{"compound": "HfSiO4", "space_group": "I41/amd", "system": "Si on Hf's site next to a vacancy of O, charge +2, Cs symmetry, local vibrational mode: the highest of 5, mostly of atoms other than the defect's Si, in a phonon gap", "method": "PBEsol at r²SCAN's lattice", "remark": "its lab check passed, but had no case like this", "harmonic wavenumber (96-site cell) [cm-1]": 809}
{"compound": "gaseous WF5(NiPr2)", "method": "PBE0-D3(BJ)", "shortest W-F distance (centre to ligand) [Å]": 1.850, "longest W-F distance (centre to ligand) [Å]": 1.878, "W-N distance (centre to ligand) [Å]": 1.920, "intrinsic atomic orbital charge on the central W [e]": 2.30, "Bader charge on the central W [e]": 3.37}
{"compound": "tetragonal TaSiAs", "space_group": "P4/nmm", "system": "after r2SCAN structural relaxation", "method": "r²SCAN + spin-orbit coupling + Boltzmann transport with a constant mean free path", "remark": "the same calculation in r2SCAN missed its lab check; the mean Hall coefficient's sign depends on the scattering that is assumed", "ordinary weak-field Hall coefficient at 295 K (negative if electron-like) (field along a) [×10⁻¹⁰ m³/C]": -4.55, "ordinary weak-field Hall coefficient at 295 K (negative if electron-like) (field along c) [×10⁻¹⁰ m³/C]": 14.8, "ordinary weak-field Hall coefficient at 295 K (negative if electron-like) (averaged over directions) [×10⁻¹⁰ m³/C]": 1.89}
{"compound": "gaseous Ru(allyl)I", "system": "name: (allyl)iodoruthenium", "method": "r²SCAN-D4//ωB97X-D3(BJ)", "remark": "not checked against measurements", "vertical ionization energy [eV]": 7.73, "adiabatic electron affinity [eV]": 1.78}